DFT results

BaSrYTaO₆ (I4̄, No. 82)
functional: PBEsol
remark: doubtful
harmonic average of the effective mass of holes over crystal directions: 3.533 m₀

VW₂Si₆ (I4/mmm, No. 139), Nb replacing vanadium, 1-in-4 replacement
functional: r²SCAN+rVV10
substitution energy E_sub: 0.08 eV